Crystal & Symmetry & System & Theory & Remark & Result \\
\hline
monoclinic CdLaCuAsP & Cm, no. 8 & - & DFT (r2SCAN) & - & mean atomic volume 22 Å³/atom \\
Sc3Te4 & I-43d & - & DFT (r2SCAN) & - & min. optical phonon freq. at Γ (imag. as negative) -101.3 cm⁻¹ \\
HfMoSe3Te & P3m1 & - & rVV10 & - & min. optical phonon freq. at Γ (imag. as negative) 24.70 cm⁻¹ \\
MnGe & P6/mmm & no spin & LDA+SOC & doubtful: it includes the strain energy of another functional's geometry & E − E$_{FM}$ (FM-initialized reference) 1.71 meV per Mn atom \\
FeC4N6 & P42/mnm & - & PET-OMat-S+D3(BJ) (machine-learned potential) & - & mean atomic volume 13 Å³/atom \\
YSc2In2N5 & R3m & +0.75% uniaxial strain along [0001] & DFT (PBEsol) & - & hole effective mass m$_h$* harmonically averaged over directions 0.409 mₑ; strain-induced change in total energy 0.614 meV atom⁻¹; uniaxial tensile stress (negative in compression) 2.314 GPa \\
monoclinic BiS$_2$ & C2/c, no. 15 & - & DFT (PBEsol) & - & electron band mass 0.19 mₑ \\
Ir2Co7Ni & P3m1 & at 20 GPa & DFT (r2SCAN) & - & N(E) within ~0.2 eV of E$_F$ 0.754 states/eV per atom; near-E$_F$ spin polarization -34.13 %; highest spin magnetic moment among all atomic sites 1.932 Bohr magnetons \\
CrN & P63/mmc & -1% uniaxial strain along [1-100] & DFT-LDA & - & N(E) within ~0.2 eV of E$_F$ 0.692 states/eV per atom \\
CaMn2O8 & P-3m1 & - & PET-OMat-S+D3(BJ) (machine-learned potential) & - & mean atomic volume 15 Å³/atom \\
orthorhombic ordered Zn$_{0.75}$Hg$_{0.25}$S$_{0.75}$Te$_{0.125}$Se$_{0.125}$ & Imm2, no. 44 & +0.8% biaxial strain parallel to (001) & PET-OMat-S (machine-learned potential) & - & mean atomic volume 23 Å³/atom \\
Ag2ZnSiTe4 & I-4 & - & vdW-DF-C09 & - & Debye temperature (elastic) 165.8 K \\